## Si-terminated tetragonal WSi$_2$(112) surface with one Si atom at 4.4 Å depth replaced by S
rev-vdW-DF2 results
remark: this method missed its lab check on pure metals
substitution energy (S taken from gaseous H2S minus H2, Si returned to solid Si): 0.86 eV

## amorphous InGaZnO4, O atom (bonded to 1 In, 1 Ga and 1 Zn at 1.83 to 2.18 Å), defect-free, quenched sample 4
LAK on r²SCAN geometries results
remark: such values missed their lab check; a learned potential made the glass
quadrupole coupling C_Q of ¹⁷O: 4.88 MHz

## Ru(EtCp)2 adsorbed on chlorinated monoclinic HfO2(-111), with 2.3 terminal Cl and 6.9 bridging Cl per nm², not dissociated, surface concentration 0.76E14 cm-2
HSE06-D3//r²SCAN+rVV10 results
remark: not checked against measurements
adsorption energy (negative if bound): -0.87 eV

## supported In_5 cluster on a single layer of WSe$_2$, most stable three-dimensional or standing geometry
r²SCAN+rVV10 results
shortest In-In distance within the cluster: 2.84 Å
shortest distance to a surface Se atom: 2.97 Å
net Bader charge on the cluster: 0.48 e
net Hirshfeld spin moment on the cluster: 0.7 μB
adhesion energy against the free cluster frozen in this shape (positive if bound): 1.55 eV